Within harmonic transition-state theory on optB88-vdW//rev-vdW-DF2, the reaction Mo((CH3)3CN)2Cl2* → Mo((CH3)3CN)2Cl* + Cl* on Mo(110) precovered with 6.8 Cl per nm² (1.75 nm² cell) (remark: the same calculation in rev-vdW-DF2 missed its lab check on clean surfaces' barriers; a ligand has nearly left the adsorbed molecule; an earlier saddle may be higher; may be too fast, as any rise to the separated fragments isn't counted) is found to have a decadic logarithm of the forward rate coefficient in s⁻¹ at 200 °C of 9.9, a decadic logarithm of the forward rate coefficient in s⁻¹ at 300 °C of 10.4 and a decadic logarithm of the forward rate coefficient in s⁻¹ at 400 °C of 10.8.
the surface step Al(CH3CH(CH2)CH3)2* + CuI* → Al(CH3CH(CH2)CH3)2I* + Cu* at θ-CuAl2 (101), Al/Cu termination was studied in harmonic transition-state theory on RPBE//rev-vdW-DF2 (remark: only an estimate, as no saddle converged), where its log₁₀(k_1/s⁻¹), forward step, per site with θ = 1 for each adsorbed reactant, T = 200 °C equals 7.2, its log₁₀(k_1/s⁻¹), forward step, per site with θ = 1 for each adsorbed reactant, T = 300 °C equals 7.9, its log₁₀(k_1/s⁻¹), forward step, per site with θ = 1 for each adsorbed reactant, T = 400 °C equals 8.4 and its log10 k_b (s⁻¹ per site, unit coverages) at 300 °C equals 9.3.
Within harmonic transition-state theory on RPBE//rev-vdW-DF2, CO* → C* + O* on CO-precovered Rh(211) (9.4 CO/nm²) (supercell area of 1.07 nm²) (remark: the barrier may be too high, as the path starts above the reactants' lowest state) is found to have a decadic logarithm of the forward rate coefficient in s⁻¹ at 200 °C of -16.9, a decadic logarithm of the forward rate coefficient in s⁻¹ at 300 °C of -11.8, a decadic logarithm of the forward rate coefficient in s⁻¹ at 400 °C of -8.1, a log10 k_b (s⁻¹ per site, unit coverages) at 300 °C of -0.1 and a log10 of the reactive sticking probability at 300 °C, assuming no blocking by the layer of -21.9.
Within harmonic transition-state theory on rev-vdW-DF2, Ir(CH2CHCH2)(CO)3* dissociation to Ir(CH2CHCH)(CO)3* + H* on O/Ir(211) with 7.7 O atoms/nm² (supercell area of 1.82 nm²) (remark: this method missed its lab check on clean surfaces' barriers; an adsorbed state may be short-lived; it may split as it lands; a lower path, on which other bonds change too, may exist; the path may rise further; only an estimate, as no saddle converged; may be too fast, as any rise to the separated fragments isn't counted) is found to have a decadic logarithm of the forward rate coefficient in s⁻¹ at 200 °C of 4.1, a decadic logarithm of the forward rate coefficient in s⁻¹ at 300 °C of 5.5 and a decadic logarithm of the forward rate coefficient in s⁻¹ at 400 °C of 6.6.
the reaction of adsorbed AlH2 with adsorbed CuI to form adsorbed AlH2I and an adsorbed copper atom on Al/Cu-terminated η2-CuAl(001), with cell axes ordered b < c < a was studied in harmonic transition-state theory on r²SCAN+rVV10//rev-vdW-DF2 (remark: the same calculation in rev-vdW-DF2 missed its lab check on barriers; the saddle is only one stage's, and another may be higher; DFT didn't follow the whole path), where its log₁₀(k_1/s⁻¹), forward step, per site with θ = 1 for each adsorbed reactant, T = 200 °C equals 5.7, its log₁₀(k_1/s⁻¹), forward step, per site with θ = 1 for each adsorbed reactant, T = 300 °C equals 6.8, its log₁₀(k_1/s⁻¹), forward step, per site with θ = 1 for each adsorbed reactant, T = 400 °C equals 7.6 and its log10 k_b (s⁻¹ per site, unit coverages) at 300 °C equals 11.9.
Within harmonic transition-state theory on r²SCAN+rVV10//rev-vdW-DF2, SiHCl3* dissociation to SiHCl2* + Cl* over F-precovered (13.2 nm⁻²), Si-terminated C54-TiSi2(111) (supercell area of 1.36 nm²) (remark: the same calculation in rev-vdW-DF2 missed its lab check on clean surfaces' barriers; the surface itself rearranges; the layer rearranges into a lower form than its reference; counts from the reactant's rearranged layer; the search may have missed a lower arrangement of the layer; may include a further rebuilding of the surface; the layer is metastable; may be too fast, as any rise to the separated fragments isn't counted; further bonds break past the saddle) is found to have a decadic logarithm of the forward rate coefficient in s⁻¹ at 200 °C of -17.2, a decadic logarithm of the forward rate coefficient in s⁻¹ at 300 °C of -12.1 and a decadic logarithm of the forward rate coefficient in s⁻¹ at 400 °C of -8.5.
Ru(trimethylenemethane)(CO)3* → Ru(CO)3* + trimethylenemethane* on Ru(10-15) precovered with 8.9 O per nm² (1.69 nm² cell, tmm: trimethylenemethane) was studied in harmonic transition-state theory on RPBE//rev-vdW-DF2 (remark: the layer rearranges into a higher form than its reference, and a lower one may exist; an adsorbed state may be short-lived; the layer has a lower arrangement that the search missed; the search may have missed a lower arrangement of the layer; may be too fast, as any rise to the separated fragments isn't counted), where its decadic logarithm of the forward rate coefficient in s⁻¹ at 200 °C equals 4.1, its decadic logarithm of the forward rate coefficient in s⁻¹ at 300 °C equals 5.9 and its decadic logarithm of the forward rate coefficient in s⁻¹ at 400 °C equals 7.1.
Within harmonic transition-state theory on r²SCAN+rVV10//rev-vdW-DF2, the reaction Al(N(CH3)2)2* → Al(N(CH3)2)* + N(CH3)2* on Al-terminated NiAl(100) (remark: the same calculation in rev-vdW-DF2 missed its lab check on barriers) is found to have a decadic logarithm of the forward rate coefficient in s⁻¹ at 200 °C of 3.5, a decadic logarithm of the forward rate coefficient in s⁻¹ at 300 °C of 5.2, a decadic logarithm of the forward rate coefficient in s⁻¹ at 400 °C of 6.4 and a log10 k_b (s⁻¹ per site, unit coverages) at 300 °C of 3.6.
the reaction Si2Cl6* → 2 SiCl3* on Si-terminated TaSi2(10-12) precovered with 6.5 CH3 per nm² (1.53 nm² cell) was studied in harmonic transition-state theory on rev-vdW-DF2 (remark: this method missed its lab check on clean surfaces' barriers; the surface itself rearranges; the barrier may be too low, as DFT didn't follow the whole path; may be too fast, as any rise to the separated fragments isn't counted), where its decadic logarithm of the forward rate coefficient in s⁻¹ at 200 °C equals -6.4, its decadic logarithm of the forward rate coefficient in s⁻¹ at 300 °C equals -2.7, its decadic logarithm of the forward rate coefficient in s⁻¹ at 400 °C equals -0.2 and its log10 of the reactive sticking probability at 300 °C, assuming no blocking by the layer equals -16.0.
Within harmonic transition-state theory on r²SCAN+rVV10//rev-vdW-DF2, Mo(NH2)(PF3)3* dissociation to Mo(NH2)(PF3)2* + PF3* on β-Mo2N(001) (Mo/N termination) (remark: the same calculation in rev-vdW-DF2 missed its lab check on barriers; further bonds break past the saddle) is found to have a decadic logarithm of the forward rate coefficient in s⁻¹ at 200 °C of 2.3, a decadic logarithm of the forward rate coefficient in s⁻¹ at 300 °C of 4.0, a decadic logarithm of the forward rate coefficient in s⁻¹ at 400 °C of 5.2 and a log10 k_b (s⁻¹ per site, unit coverages) at 300 °C of 6.0.
Si2Cl6* dissociation to SiCl2SiCl3* + Cl* on the Co/Si termination of CoSi(100), Cp-precovered at 1.9 nm⁻² (supercell area of 1.56 nm²) was studied in harmonic transition-state theory on rev-vdW-DF2 (remark: this method missed its lab check on clean surfaces' barriers; may be too fast, as any rise to the separated fragments isn't counted), where its decadic logarithm of the forward rate coefficient in s⁻¹ at 200 °C equals 11.6, its decadic logarithm of the forward rate coefficient in s⁻¹ at 300 °C equals 11.8, its decadic logarithm of the forward rate coefficient in s⁻¹ at 400 °C equals 11.9 and its log10 of the reactive sticking probability at 300 °C, assuming no blocking by the layer equals 0.0.
the reaction Ti(N(CH3)2)2(NH)Cl2* + H* → Ti(N(CH3)2)2(NH)Cl* + HCl* on N/Ti-terminated TiN(100) was studied in harmonic transition-state theory on r²SCAN+rVV10//rev-vdW-DF2 (remark: the same calculation in rev-vdW-DF2 missed its lab check on barriers; the path's real top is probably higher; only an estimate, as no saddle converged; a reactant or product has no intact minimum), where its log₁₀(k_1/s⁻¹), forward step, per site with θ = 1 for each adsorbed reactant, T = 200 °C equals -12.3, its log₁₀(k_1/s⁻¹), forward step, per site with θ = 1 for each adsorbed reactant, T = 300 °C equals -7.7 and its log₁₀(k_1/s⁻¹), forward step, per site with θ = 1 for each adsorbed reactant, T = 400 °C equals -4.5.
Within harmonic transition-state theory on r²SCAN+rVV10//rev-vdW-DF2, the reaction Ta(NH3)Cp(CO)4* → Ta(NH3)Cp(CO)3* + CO* on N-terminated ε-TaN(10-11) (remark: the same calculation in rev-vdW-DF2 missed its lab check on barriers) is found to have a decadic logarithm of the forward rate coefficient in s⁻¹ at 200 °C of 10.9, a decadic logarithm of the forward rate coefficient in s⁻¹ at 300 °C of 11.2, a decadic logarithm of the forward rate coefficient in s⁻¹ at 400 °C of 11.4 and a log10 k_b (s⁻¹ per site, unit coverages) at 300 °C of -4.4.
the reaction Ni(dmap)2* → Ni(CH3N(CH3)CHCH(CH3)O)(dmap)* + H* on Ni/Si-terminated NiSi(111) precovered with 3.9 I per nm² (1.54 nm² cell, dmap: 1-dimethylamino-2-propoxide) was studied in harmonic transition-state theory on r²SCAN+rVV10//rev-vdW-DF2 (remark: the same calculation in rev-vdW-DF2 missed its lab check on clean surfaces' barriers; the barrier may be far too high, as the path may not begin at the reactant's lowest pose; the layer rearranges into a higher form than its reference, and a lower one may exist; may be too fast, as any rise to the separated fragments isn't counted), where its decadic logarithm of the forward rate coefficient in s⁻¹ at 200 °C equals -12.7, its decadic logarithm of the forward rate coefficient in s⁻¹ at 300 °C equals -8.3 and its decadic logarithm of the forward rate coefficient in s⁻¹ at 400 °C equals -5.3.
Within harmonic transition-state theory on RPBE//rev-vdW-DF2, formation of cyclo[C(CHCH)CHCHCHCH]* and H* from cyclo[C(CHCH2)CHCHCHCH]* on the RuAl(110) facet with Al/Ru termination is found to have a decadic logarithm of the forward rate coefficient in s⁻¹ at 200 °C of 11.3, a decadic logarithm of the forward rate coefficient in s⁻¹ at 300 °C of 11.6, a decadic logarithm of the forward rate coefficient in s⁻¹ at 400 °C of 11.9 and a log10 k_b (s⁻¹ per site, unit coverages) at 300 °C of 8.8.
the reaction TiF4* → TiF3* + F* on Al-terminated γ-TiAl(110) precovered with 8.8 CH3 per nm² (1.37 nm² cell) was studied in harmonic transition-state theory on rev-vdW-DF2 (remark: this method missed its lab check on clean surfaces' barriers; the surface itself rearranges; the layer rearranges into a higher form than its reference, and a lower one may exist; the layer has a lower arrangement that the search missed; the barrier may be too high, as the path starts above the reactants' lowest state; the search may have missed a lower arrangement of the layer; may include a further rebuilding of the surface; the layer is metastable; may be too fast, as any rise to the separated fragments isn't counted), where its decadic logarithm of the forward rate coefficient in s⁻¹ at 200 °C equals -2.6, its decadic logarithm of the forward rate coefficient in s⁻¹ at 300 °C equals 0.1 and its decadic logarithm of the forward rate coefficient in s⁻¹ at 400 °C equals 2.0.
the reaction MoBr4* → MoBr3* + Br* on Si-terminated tetragonal MoSi2(112) precovered with 5.6 I per nm² (1.24 nm² cell) was studied in harmonic transition-state theory on r²SCAN+rVV10//rev-vdW-DF2 (remark: the same calculation in rev-vdW-DF2 missed its lab check on clean surfaces' barriers; the surface itself rearranges; the layer rearranges into a higher form than its reference, and a lower one may exist; the search may have missed a lower arrangement of the layer; may be too fast, as any rise to the separated fragments isn't counted), where its decadic logarithm of the forward rate coefficient in s⁻¹ at 200 °C equals 0.2, its decadic logarithm of the forward rate coefficient in s⁻¹ at 300 °C equals 2.3, its decadic logarithm of the forward rate coefficient in s⁻¹ at 400 °C equals 3.8 and its log10 of the reactive sticking probability at 300 °C, assuming no blocking by the layer equals -15.9.
Within harmonic transition-state theory on r²SCAN+rVV10//rev-vdW-DF2, SiCl2F2* scission to SiCl2F* + F* on Si-terminated ZrSi2 (021) (axis convention c < a < b) (remark: the same calculation in rev-vdW-DF2 missed its lab check on barriers; DFT didn't follow the whole path) is found to have a decadic logarithm of the forward rate coefficient in s⁻¹ at 200 °C of 5.6, a decadic logarithm of the forward rate coefficient in s⁻¹ at 300 °C of 6.6, a decadic logarithm of the forward rate coefficient in s⁻¹ at 400 °C of 7.3, a log10 k_b (s⁻¹ per site, unit coverages) at 300 °C of -1.9 and a log10 of the reaction probability per gas-surface collision at 300 °C of -7.0.
the reaction WOF4* → WF4* + O* on Si-terminated tetragonal WSi2(112) precovered with 6.4 Cl per nm² (1.24 nm² cell) was studied in harmonic transition-state theory on r²SCAN+rVV10//rev-vdW-DF2 (remark: the same calculation in rev-vdW-DF2 missed its lab check on clean surfaces' barriers; the surface itself rearranges; the layer has a lower arrangement that the search missed; the saddle has no imaginary mode on a rigid slab; may include a further rebuilding of the surface; may be too fast, as any rise to the separated fragments isn't counted), where its decadic logarithm of the forward rate coefficient in s⁻¹ at 200 °C equals -7.9, its decadic logarithm of the forward rate coefficient in s⁻¹ at 300 °C equals -4.5 and its decadic logarithm of the forward rate coefficient in s⁻¹ at 400 °C equals -2.2.
on-surface decomposition of Al(N(CH3)2)3Cl* to Al(N(CH3)2)2Cl* and N(CH3)2* on the Al-terminated D023 ZrAl3(110) slab was studied in harmonic transition-state theory on optB88-vdW//rev-vdW-DF2 (remark: the same calculation in rev-vdW-DF2 missed its lab check on barriers), where its decadic logarithm of the forward rate coefficient in s⁻¹ at 200 °C equals 9.2, its decadic logarithm of the forward rate coefficient in s⁻¹ at 300 °C equals 9.9, its decadic logarithm of the forward rate coefficient in s⁻¹ at 400 °C equals 10.3 and its log10 k_b (s⁻¹ per site, unit coverages) at 300 °C equals -0.8.
the reaction Hf(cyclo[CCHCHCHCH])(Cp)* → Hf(Cp)* + cyclo[CCHCHCHCH]* on Si-terminated HfSi(210) (axes b < c < a) was studied in harmonic transition-state theory on rev-vdW-DF2 (remark: this method missed its lab check on barriers), where its decadic logarithm of the forward rate coefficient in s⁻¹ at 200 °C equals 2.8, its decadic logarithm of the forward rate coefficient in s⁻¹ at 300 °C equals 4.5, its decadic logarithm of the forward rate coefficient in s⁻¹ at 400 °C equals 5.7 and its log10 k_b (s⁻¹ per site, unit coverages) at 300 °C equals 7.3.
the reaction Sc(Me-amd)Cp2* → Sc(Me-amd)(Cp)* + (Cp)* on Al/Sc-terminated Al3Sc(111) precovered with 6.9 CH3 per nm² (2.03 nm² cell, Me-amd: N,N'-dimethylacetamidinate) was studied in harmonic transition-state theory on RPBE//rev-vdW-DF2 (remark: only an estimate, as no saddle converged; may be too fast, as any rise to the separated fragments isn't counted; the reactant is unbound in this method, so this means little), where its decadic logarithm of the forward rate coefficient in s⁻¹ at 200 °C equals -21.3, its decadic logarithm of the forward rate coefficient in s⁻¹ at 300 °C equals -15.5 and its decadic logarithm of the forward rate coefficient in s⁻¹ at 400 °C equals -11.5.
Si2Cl6* → 2 SiCl3* on Co/Si-terminated CoSi2(110) was studied in harmonic transition-state theory on RPBE//rev-vdW-DF2 (remark: DFT didn't follow the whole path; the reactant is unbound in this method, so this means little), where its decadic logarithm of the forward rate coefficient in s⁻¹ at 200 °C equals 5.0, its decadic logarithm of the forward rate coefficient in s⁻¹ at 300 °C equals 6.2 and its decadic logarithm of the forward rate coefficient in s⁻¹ at 400 °C equals 7.1.
Within harmonic transition-state theory on rev-vdW-DF2, the reaction SiH3CH3* → CH3* + SiH3* on Si-terminated IrSi(011) (axes b < a < c) precovered with 8.9 CH3 per nm² (supercell area of 1.57 nm²) (remark: this method missed its lab check on clean surfaces' barriers; the layer rearranges into a lower form than its reference; the layer has a lower arrangement that the search missed; the barrier may be too high, as the path starts above the reactants' lowest state; counts from the reactant's rearranged layer; the top may be too high, as its layer is in a higher form than the reactant's; the barrier may be too low, as DFT didn't follow the whole path) is found to have a decadic logarithm of the forward rate coefficient in s⁻¹ at 200 °C of -17.6, a decadic logarithm of the forward rate coefficient in s⁻¹ at 300 °C of -12.3 and a decadic logarithm of the forward rate coefficient in s⁻¹ at 400 °C of -8.6.
the formation of Ni* and cyclo[C(CHCH3)CHCHCHCH]* from Ni(cyclo[C(CHCH3)CHCHCHCH])* on the Ni2Al3(10-11) surface terminated by Al atoms was studied in harmonic transition-state theory on optB88-vdW//rev-vdW-DF2 (remark: the same calculation in rev-vdW-DF2 missed its lab check on barriers; the surface itself rearranges), where its decadic logarithm of the forward rate coefficient in s⁻¹ at 200 °C equals -0.5, its decadic logarithm of the forward rate coefficient in s⁻¹ at 300 °C equals 1.8 and its decadic logarithm of the forward rate coefficient in s⁻¹ at 400 °C equals 3.5.
Within harmonic transition-state theory on rev-vdW-DF2, the reaction SiH3CH3* → CH3* + SiH3* on Si-terminated PtSi(011) (axes b < a < c) precovered with 6.3 Cl per nm² (supercell area of 1.58 nm²) (remark: this method missed its lab check on clean surfaces' barriers; the surface itself rearranges; only an estimate, as no saddle converged) is found to have a decadic logarithm of the forward rate coefficient in s⁻¹ at 200 °C of -11.6, a decadic logarithm of the forward rate coefficient in s⁻¹ at 300 °C of -7.8, a decadic logarithm of the forward rate coefficient in s⁻¹ at 400 °C of -5.1 and a log10 k_b (s⁻¹ per site, unit coverages) at 300 °C of -2.2.
the reaction RhF5* → RhF4* + F* on Si-terminated MnP-type RhSi(011) (axes b < a < c) precovered with 7.6 F per nm² (supercell area of 1.58 nm²) was studied in harmonic transition-state theory on optB88-vdW//rev-vdW-DF2 (remark: the same calculation in rev-vdW-DF2 missed its lab check on clean surfaces' barriers; the surface itself rearranges; the layer rearranges into a higher form than its reference, and a lower one may exist; an adsorbed state may be short-lived; the search may have missed a lower arrangement of the layer), where its decadic logarithm of the forward rate coefficient in s⁻¹ at 200 °C equals 11.9, its decadic logarithm of the forward rate coefficient in s⁻¹ at 300 °C equals 12.0 and its decadic logarithm of the forward rate coefficient in s⁻¹ at 400 °C equals 12.2.
Within harmonic transition-state theory on RPBE//rev-vdW-DF2, the surface reaction Hf(HCl)NCl_ads → HfNCl_ads + HCl_ads at the Hf/N-terminated (100) surface of HfN (remark: freeing the products takes more than this barrier; a reactant or product has no intact minimum) is found to have a decadic logarithm of the forward rate coefficient in s⁻¹ at 200 °C of 11.0, a decadic logarithm of the forward rate coefficient in s⁻¹ at 300 °C of 11.4 and a decadic logarithm of the forward rate coefficient in s⁻¹ at 400 °C of 11.6.